First-principles data

Q: What does r2SCAN on r2SCAN+rVV10 geometries give for a C atom (bonded to H, C and S; one of 2 alike) of intact adsorbed thiophene on bare monoclinic HfO2(-111) (coverage 0.76 per nm²)?
A: The Bader charge of C (ground state) is -0.42 e, the Bader charge of C (with the core hole, counting its charge) is -1.29 e, the adsorbate's gain of Bader electrons with the core hole (which overstates the charge transfer) is 0.17 and the range of the initial-state C 1s shifts over the like atoms (highest less lowest) is 0.14 eV.